First-principles data

DFT-r2SCAN predicts that Ba5TaNb3O15 (space group P3m1) has an enthalpy of mixing ΔH_mix from the P-3m1 end members Ba5Ta4O15 and Ba5Nb4O15 of -4.380 meV/atom.